Calculated properties

## thermally activated ALD of Ir on the (211) face of iridium by dosing (EtCp)Ir(1,3-CHD) and then H<sub>2</sub>O, doses: 10 Pa for 2 s then 100 Pa for 10 s, with 5 s purges, chd: 1,3-cyclohexadiene
a mean-field microkinetic model on optB88-vdW//rev-vdW-DF2 (worse than guessing on published processes) results
remark: this model missed its lab check; every site acts as a step edge in the model; the precursor already loosens a ligand as it lands; the model has no sink for the precursor's carbon, so any that stays limits growth; self-limited growth, with solid C favoured; not yet steady; growth that counts as self-limited may still rise with the dose
net Ir growth per cycle at 200 °C: 0.43 atoms/nm²